Within DFT-r2SCAN, an isolated Mg solute atom in γ-pentaniobium trisilicide is found to have a dissolution energy of magnesium of 0.76 eV, an enthalpy of solution of Mg at saturation of 0.76 eV and a Mg impurity relaxation volume Ω_rel of 2.5 Å³.
An isolated Mg solute atom in V8C7 (space group P4332, No. 212) was studied in DFT-r2SCAN, where its dissolution energy of magnesium equals 1.19 eV, its enthalpy of solution of Mg at saturation equals 1.19 eV and its Mg impurity relaxation volume Ω_rel equals 2.4 Å³.
An isolated Mg solute atom in PtSi2 (space group Pnnm, No. 58) was studied in DFT-r2SCAN, where its dissolution energy of magnesium equals 0.29 eV, its enthalpy of solution of Mg at saturation equals 1.40 eV and its Mg impurity relaxation volume Ω_rel equals 4.1 Å³.
Within DFT-r2SCAN, an isolated Mg solute atom in MnFeCo2 (space group P4/mmm, No. 123) is found to have a dissolution energy of magnesium of 0.97 eV, an enthalpy of solution of Mg at saturation of 0.97 eV and a Mg impurity relaxation volume Ω_rel of 1.9 Å³.
Within DFT-r2SCAN, an isolated Mg solute atom in Zr2Mo2C3 (space group C2/m, No. 12) is found to have a dissolution energy of magnesium of 1.11 eV, an enthalpy of solution of Mg at saturation of 1.11 eV and a Mg impurity relaxation volume Ω_rel of -0.9 Å³.
Within DFT-r2SCAN, an isolated Mg solute atom in AlB2-type zirconium boride is found to have a dissolution energy of magnesium of -0.46 eV, an enthalpy of solution of Mg at saturation of 0.08 eV and a Mg impurity relaxation volume Ω_rel of -1.8 Å³.
An isolated Mg solute atom in TiTa3C4 (space group Pm-3m, No. 221) was studied in DFT-r2SCAN, where its dissolution energy of magnesium equals 0.22 eV, its enthalpy of solution of Mg at saturation equals 0.22 eV and its Mg impurity relaxation volume Ω_rel equals 1.3 Å³.